Calculated properties

Formula	Symmetry	System	Functional	Minimum direct G0W0 band gap (r2SCAN starting point) [eV]	Smallest vertical gap minus band gap by single-shot GW on r2SCAN orbitals [eV]
RbLuMg3Se5	P63mc	start: r²SCAN	G0W0@r²SCAN	4.04	0.00
cubic Cs2SnBr6	-	start: r²SCAN	G0W0@r²SCAN	3.60	0.02
ZnS2O7	C2/c	-	G0W0@r²SCAN	8.52	0.00
CaZn2As2	P-3m1	-	G0W0@r²SCAN	1.45	0.00